Computed values

H interstitial in amorphous In-Zn-O (In:Zn = 1:5), total charge -1, r(H–Zn)₁ = 1.63 Å, r(H–Zn)₂ = 1.64 Å, r(H···O) = 2.41 Å to the nearest O
functional: DFT-r2SCAN
remark: a learned potential made the glass; this method's wavenumbers just missed their lab check
highest harmonic vibrational frequency of H: 1625 cm-1
Bader charge of H: -0.40 e

a single Cu adatom on Mo(110) with Mg in a quarter of its top layer
functional: r2SCAN+rVV10
remark: the added element's arrangement is assumed
shortest distance to an Mo atom at the most stable adsorption site: 2.55 angstrom
elevation above the unadsorbed surface's outermost atom at the energetically lowest site: 1.19 angstrom
Bader charge at the preferred adsorption site: -0.51 e
adatom spin moment magnitude (Hirshfeld) at the preferred adsorption site: 0.00 μB

V_O in a TiN(001)-electrode stack of amorphous Al₂O₃, distance to the outermost electrode plane 7.1 Å, interface 1, in am-Al₂O₃, coordination 3 Al, sheet density 8.6×10¹³ cm⁻²
functional: LAK
remark: one site in one model; another charge is nearly as low
charge state adopted at the electrode's Fermi energy: 0.00 e
Bader electrons gained by the electrode from the defect: -0.09

clean bixbyite In₂O₃(111), reaction In* + WCl6(g) → [1 W in In's place, with 3 Cl adsorbed]* + InCl3(g) at a top In atom (originally bonded to 5 O), periodic surface cell, 1.78 nm² in area
functional: HSE06-D3(BJ)//r2SCAN+rVV10
remark: not checked against measurements
ΔE_conv: -6.03 eV

formation of RuH(SiHCl₂)(CO)₃ from Ru(CO)₃ and SiH₂Cl₂ by gas-phase oxidative addition
functional: ωB97X-D3(BJ)
reaction entropy change ΔS at 298 K and a pressure of 1 bar: -179.0 J/(mol K)
zero-point energy correction to the reaction enthalpy: 3.0 kJ/mol

isolated neutral Ar–V atom pair, head-on approach along the lowest potential curve found, at the stated c.m. energy
functional: scalar-relativistic Hartree-Fock
remark: not checked against measurements
r_min(E = 1 eV): 2.408 angstrom
r_min(E = 3 eV): 1.969 angstrom
r_min(E = 10 eV): 1.618 angstrom
r_min(E = 30 eV): 1.300 angstrom
r_min(E = 100 eV): 0.956 angstrom
r_min(E = 300 eV): 0.714 angstrom

aqueous Si-N acid hydrolysis of Si(NH₂)₂F-N(SiH₃)₂ (SiN cluster model) with H₃O⁺, 3 extra explicit H2O, [etchant] = 1 M, associative pathway
functional: ωB97M-V/C-PCM//B3LYP-D4
remark: this method missed its lab check
Gibbs energy change ΔG for forming the prereaction complex from the separated reactants at 25 °C: 7.9 kJ/mol
ΔG of TS1 for Si-O bond formation at 25 °C with respect to the separate reactants: 16.9 kJ/mol
G_rel of the 1st intermediate (adduct, T = 25 °C, referenced to separated reactants): -4.8 kJ/mol
ΔG of TS2 vs. separated reactants (H transfer, 25 °C): 8.3 kJ/mol
second-intermediate free energy referenced to the free reactants (adduct, 25 °C): 10.6 kJ/mol
Gibbs free energy change for forming the third intermediate (adduct) from the isolated reactants at 25 °C: -61.3 kJ/mol

cobalt disilicide (Fm-3m, cubic), CaF2-type, uniaxial tensile stress along [100] superimposed on a fixed hydrostatic pressure of 8 GPa, other stresses relaxed, stress and strain measured from the pressurized state
functional: DFT-r2SCAN
remark: run without spin, though a magnetic state lies lower at the highest stress
deformation enthalpy at 1% elongation: 0.6 meV atom⁻¹
deformation enthalpy at 2.5% elongation: 3.5 meV atom⁻¹
deformation enthalpy at 5% elongation: 13.0 meV atom⁻¹
deformation enthalpy at 7.5% elongation: 27.9 meV atom⁻¹
deformation enthalpy at 10% elongation: 47.5 meV atom⁻¹
deformation enthalpy at 12.5% elongation: 71.1 meV atom⁻¹

yttrium-doped HfO₂ in the polar Pca2_1 phase, Y on 12.5% of cation sites with compensating V_O on 3.12% of O sites, one Hf₂₈Y₄O₆₂ quasi-random supercell as a single-domain (111) film, equibiaxial strain of +2%, Voigt axes set with 1 on the long axis and 3 on the polarization vector counted from the fluorite structure
functional: DFT-r2SCAN
remark: not checked against measurements; functionals disagree widely
d33,f along the film normal: 6.56 pm/V

amorphous phase of In-Ga-Zn-O with 2:1:3 cation stoichiometry, In atom (bonded to 5 O; 3.60 Å from the defect) at an O vacancy holding one H (charge +1; as H on metal; the missing O was bonded to 1 In, 2 Ga and 1 Zn; nearest metals Ga at 1.8 Å, Zn at 2.0 Å, Ga at 2.3 Å, In at 2.6 Å and In at 3.3 Å)
functional: LAK on r2SCAN geometries
remark: such values missed their lab check, which had only other elements; a learned potential made the glass
nuclear quadrupole interaction constant C_Q(¹¹⁵In): 238 MHz

free-standing ZrO₂ slab (parent phase: polar orthorhombic Pca21, orientation: (010), cation layers: 6), unpassivated film, in-plane lattice biaxially strained by +1.5%, c is the polar axis
functional: PBEsol on r2SCAN+rVV10 geometries
remark: not checked against measurements
energy of the corresponding bulk at the same strain with respect to unstrained monoclinic (P21/c) bulk: 75.6 meV per cation

one Ta atom on free-standing monolayer h-BN with a divacancy, where it lands, in a periodic sheet of 70 atoms
functional: r2SCAN+rVV10
HOMO energy relative to the vacuum level on the atom's side: -4.28 eV
LUMO level, with the atom-side vacuum level as zero: -2.87 eV

TiN(111) with a full monolayer of O at the next-layer N lattice sites and 1/3 ML H bonded to O, reaction O-H* + Hf(NMe2)4 → O-Hf(NMe2)3* + HNMe2 (Hf(NMe2)4 = tetrakis(dimethylamido)hafnium) at a full inhibitor layer of trimethoxy(propyl)silane (bound by Si(nPr)(OMe)3 + H* → SiC5H13O2* + CH4O; 1.8 per nm²), less one molecule per cell,, 1.62 nm² surface unit cell, gas-phase pressure of 10 Pa
functional: transition-state theory on rev-vdW-DF2//r2SCAN+rVV10
remark: not checked against measurements; an upper limit; other bonds change too; with estimated vibrations
log₁₀ of the net reaction rate per surface site (s⁻¹) at 150 °C, side reactions ignored: 4.1
log₁₀ of the net reaction rate per surface site (s⁻¹) at 250 °C, side reactions ignored: 4.1
log₁₀ of the net reaction rate per surface site (s⁻¹) at 350 °C, side reactions ignored: 4.0

H at the symmetric (11-23)[1-100] tilt GB in Ru (hcp), solute concentration per unit boundary area: 1.21 nm⁻²
functional: DFT-PBEsol
remark: the same calculation in r2SCAN missed its lab check
E_seg at the most stable site (reference: most stable site in bulk Ru, negative = bound): -0.25 eV

glassy Si₂N₂O, one H2O molecule, lowest-energy site in one cell, centered 2.37 Å from the nearest atom of the pristine glass, shortest contact H–O 1.72 Å
functional: rev-vdW-DF2 on r2SCAN+rVV10 geometries
remark: not checked against measurements; a learned potential made the glass; for the intact gas, which may also react with the glass
insertion energy (from the gas phase, negative when bound): -0.57 eV

clean Si(001)-(2×1) apart from the reaction site, reaction Br* + H* → HBr(g) (recombinative desorption) at facing atoms of two dimer rows (Ge-Br and Ge-H), slab model with a 2.36 nm² lateral cell
functional: RPBE//r2SCAN+rVV10
remark: r2SCAN+rVV10 missed its lab check on barriers; a bare dimer is flat rather than buckled in some state; a state with two lone dangling bonds may have a lower, spin-polarized form; no saddle was found
activation energy barrier (Ea): 1.11 eV

H-Si(111) surface, reaction SnCl4(g) + H* → SnCl3* + HCl(g) (exchange with a surface group; the two bonds swap partners) at a surface Si atom, simulation box cross-sectional area: 1.15 nm2
functional: r2SCAN+rVV10
remark: other bonds change too
length of the new tin–silicon bond in the reaction product: 2.60 angstrom

H atom transfer from adsorbed CH₃NC to the Si-terminated Mo₅Si₃(110) surface, leaving CH₂NC*
functional: harmonic transition-state theory on rev-vdW-DF2
remark: this method missed its lab check on barriers
200 °C forward rate constant, log10(k/s⁻¹): 4.9
300 °C forward rate constant, log10(k/s⁻¹): 6.2
400 °C forward rate constant, log10(k/s⁻¹): 7.1
log10 kb (s⁻¹ per site, unit coverages) at 300 °C: 5.5

monoclinic HfO2(001) on amorphous SiO2, O atom (bonded to 1 Si at 1.57 Å and 1 Hf at 1.94 Å with an angle of 162°; 2.8 Å from the defect's centre; 0.7 Å into the amorphous SiO2 from the interface) at an O vacancy (charge 0; 1.8 Å into the monoclinic HfO2 from the interface) in a stack
functional: PBEsol ΔSCF on HSE06 geometries
remark: atoms' shifts narrowly missed their lab check; one small model of the interface
defect-induced shift in the O 1s binding energy of the same atom: -0.05 eV
initial-state part of the defect-induced O 1s BE shift (same atom, with vs. without the defect): 0.13 eV
O 1s ΔBE, final-state part (with defect minus without, same atom): -0.18 eV

fluorosilicate glass (SiOF) with 7% F (modelled as Si36F8O68), reaction Si-O + H2O → Si-OH + H-O of one molecule with one Si-O bond, at one 1.62 Å bond picked as typical, with the attacked Si bonded to 4 O, and the leaving O to 2 Si at an angle of 150° to the bond
functional: rev-vdW-DF2 on r2SCAN+rVV10 geometries
remark: not checked against measurements; the glass is a bond-switching model
energy of the pre-reaction complex relative to the gas-phase molecule and the bare glass: -0.41 eV

bare rutile-phase TiO₂(110) slab, ligand transfer O* + NbF5 → O-NbF4* + F*, which hands F to a top Ti atom (originally bonded to 5 O), periodic surface cell, 1.15 nm² in area
functional: r2SCAN+rVV10
remark: not checked against measurements; sensitive to the slab's thickness
adsorption energy before reaction (negative if bound): -2.08 eV
energy change from the separated reactants to the product: -2.12 eV
reaction energy ΔE = E(product) − E(separated reactants), most favorable site found: -2.94 eV

Li₄La₃Ge₄ (Immm, orthorhombic), r²SCAN geometry, a < b < c setting
functional: r2SCAN+SOC
resistivity–mean free path product for transport along a, constant-λ approximation: 23.2 ×10⁻¹⁶ Ω m²
product of bulk resistivity and electron mean free path for current along b, with constant mean free path: 61.2 ×10⁻¹⁶ Ω m²
ρλ along the c axis at constant λ: 41.7 ×10⁻¹⁶ Ω m²
ρ·λ (constant-MFP model, with ρ taken as 3/Tr σ): 36.0 ×10⁻¹⁶ Ω m²

dissociative electron capture by gaseous GeF₂(OH)₂ to form the GeF₂(OH)⁻ anion and neutral OH
functional: PBE0-D3(BJ)//ωB97X-D3(BJ)
remark: not checked against measurements
thermochemical threshold Eth(0 K): 1.05 eV

wurtzite Al₀.₆₇Sc₀.₃₃N alloyed with Y at 8.33% of the cation sites, (0001)-oriented film at +3% biaxial strain, single Al₂₈Sc₁₆Y₄N₄₈ special quasirandom structure, lowest unconstrained polarization-switching path found for 48 formula units
functional: HSE06 on r2SCAN+rVV10 geometries
remark: not checked against measurements
energy barrier for polarization reversal: 30.9 meV per formula unit

lanthanum and niobium co-doped tetragonal-phase ZrO₂ (P42/nmc), at 12.5% and 12.5% of cation sites, respectively, zero stress, one Zr₂₄La₄Nb₄O₆₄ special quasirandom structure (SQS)
functional: DFT-PBEsol
remark: the same calculation in r2SCAN+rVV10 missed its lab check; the polar phase is strongly distorted
E − E_Pca2_1: -41.7 meV per formula unit

Al(C2H5)Cl adsorbed on Al-terminated RuAl(100)
functional: r2SCAN+rVV10//rev-vdW-DF2
remark: the same calculation in rev-vdW-DF2 missed its lab check
ΔE_form (ref. Al(s), CH₄(g), HCl(g), H₂(g)): -0.49 eV

wurtzite zinc oxide (P6₃mc, hexagonal), N–vacancy defect pair (N_O–Vac_O), charge 0, spin 1/2, about Cs symmetry, nucleus: Zn with 3 O at 1.94 to 1.95 Å, with the most spin, mean of 2 alike
functional: DFT-HSE06
remark: this charge is never the stable one; the isotropic part lacks core polarization
a_iso(⁶⁷Zn): 106 MHz
axial hyperfine parameter b(⁶⁷Zn) (where A∥ = a + 2b): 6.41 MHz

gas-phase reaction InH3 + HF → InH2F + H2
functional: r2SCAN-D4//PBE0-D3(BJ)
remark: not checked against measurements; the barrier from the reactants' complex may be much higher
enthalpy of activation at 298 K (one step, relative to separated reactants): -11.1 kJ/mol

monoclinic HfO2 (P21/c), Mo on Hf's site, charge -3, spin 1/2, about C1 symmetry, nucleus: O with 2 Hf at 1.95 to 1.99 Å and 1 Mo at 2.04 Å, 2.04 Å from the atom with the most spin
functional: DD-PBE0 on HSE06 geometries
remark: this charge is never the stable one
¹⁷O isotropic hyperfine coupling constant: -2.65 MHz
anisotropic ¹⁷O hyperfine coupling constant b (A∥ = a + 2b): -8.08 MHz
eQV_zz/h at the ¹⁷O nucleus: -2.35 MHz
net unpaired spin inside the atomic Voronoi polyhedron: 0.050 electrons

L12 ZrRh₃, r2SCAN-optimized geometry
functional: DFT-PBEsol
resistivity–mean free path product, constant-λ approximation: 7.18 ×10⁻¹⁶ Ω m²

one Cu atom replacing one Si atom 0.4 Å under the Si-terminated (10-12) face of TaSi₂
functional: RPBE on rescaled rev-vdW-DF2 geometries
remark: the same calculation in rev-vdW-DF2 missed its lab check on pure metals
reaction energy ΔE for host + Cu(s) → Cu-substituted host + Si(s): 1.10 eV
segregation energy ΔE_seg referenced to a like site 4.2 Å beneath the surface (negative values favour this site): -0.15 eV

amorphous Al₂O₃ surface with an OH density of 7.2 nm⁻², MoO2Cl2 adsorbed on a full inhibitor layer of ethanol (bound by EtOH + OH* → C2H5O* + H2O; 5.4 per nm²), less one molecule per cell,, 1.11 nm² of surface per supercell
functional: optB88-vdW//r2SCAN+rVV10
remark: not checked against measurements; one patch of a glass that a learned potential made; the slab has a lower form
E_ads of the molecule (negative = bound): -1.03 eV